## Zn3SnAs2Te2 [P-4m2]
DD-r2SCANH with spin-orbit coupling results
DD-r²SCANH direct–fundamental gap difference E$_g$,dir − E$_g$: 0.00 eV

## TiSc$_4$Ge$_3$ [#162], (2-1-12) facet
r2SCAN results
work function: 3.67 eV

## Ti$_2$HfO$_6$ [#141]
r2SCAN results
crystal density: 5.57 g cm⁻³
energy relative to competing phases: 35 meV atom⁻¹
E$_{coh}$: 7.09 eV atom⁻¹

## calcite calcium carbonate [#167], hydrogen in an interstitial position
r2SCAN, against HSE06's band edges results
donor CTL below the CB minimum: 3.75 eV
acceptor transition level relative to the valence band maximum: 3.38 eV
distance of the deepest charge transition level from the closer band edge: 3.38 eV
defect formation energy of the +1 hydrogen interstitial at the valence band edge with respect to gaseous H$_2$: -1.46 eV

## CaSr$_2$F$_6$ [#151]
HSE06 results
calculated lowest direct bandgap: 9.26 eV

## La24Cu21Sb32 [R3]
r2SCAN results
crystal density: 7.38 g cm⁻³
energy relative to competing phases: 11 meV atom⁻¹
E$_{coh}$: 4.32 eV atom⁻¹
DOS(E$_F$): 0.23 per eV per atom

## CaGa2Te4 [I-4]
HSE06 results
calculated lowest direct bandgap: 2.72 eV
calculated E$_g$^SOC: 2.10 eV

## Mg2Ti3Se8 [P213]
r2SCAN+rVV10 results
formation energy: -1.29 eV atom⁻¹

## Ag$_2$Pt [#12]
r2SCAN+rVV10 results
magnetic moment per atom: 0.00 μB/atom

## Cu$_2$Si$_2$O$_5$ [#37]
the study of doping limits (r2SCAN, against HSE06's band edges) results
upper limit of the Fermi level under n-type doping, measured down from the CBM: 1.91 eV

## La3VO7 [Pnma]
r2SCAN results
formation energy: -3.42 eV atom⁻¹

## LiTeO$_3$ [#146]
r2SCAN+rVV10 results
shear elastic modulus: 59 GPa
Young's modulus E: 141 GPa